DFT results

## zinc-blende InAs (space group F-43m), Mn on In's site
HSE06 results
remark: this method missed its lab check
upper limit of the stable charge-state range: 0.00 e
lowest stable charge state: -1 e